{"formula": "antiperovskite Ti3AlN", "case": "compare: structure", "xc": "LDA against the same structure relaxed again", "LDA energy above the lower-energy polymorph in the trial report [meV per atom]": 28}